Computed values

We ran TM on the Ni-Au-Ag-Sn compound Ni8AuAgSn2 (space group P3m1, no. 156) (remark: doubtful: it includes the strain energy of another functional's geometry) and found that its formation energy is -0.05 eV/atom.

When calcium aluminum telluride (Ca2Al2Te5) (space group P-3m1, no. 164) is calculated with r2SCAN+D3(BJ), the formation energy is -1.09 eV/atom.

We ran PET-OMAD-S (machine-learned potential) on the La-Pt-Sn compound LaPt2Sn2 (space group P4/nmm, no. 129) and found that its formation energy is -0.88 eV/atom.

We ran RPA@r2SCAN on AgInSeS (space group R3m, no. 160) and found that its formation energy is -0.51 eV/atom.

We ran WC on the Nb-Cr-Ag compound Nb2CrAg (space group P4/mmm, no. 123) (remark: doubtful: it includes the strain energy of another functional's geometry) and found that its formation energy is 0.22 eV/atom.

We ran HSE06 on Ge9Si7 (space group P3m1, no. 156) (remark: doubtful: it includes the strain energy of another functional's geometry) and found that its formation energy is 0.02 eV/atom.

When HfSTe (space group P2/m, no. 10) is calculated with RPA@r2SCAN, the formation energy is -1.35 eV/atom.

We ran PET-OMAD-S (machine-learned potential) on the Na-Hg compound NaHg (space group R-3m, no. 166) and found that its formation energy is -0.17 eV/atom. In the lab, NaHg (Cmcm) shows a formation enthalpy of -11 kcal/mol.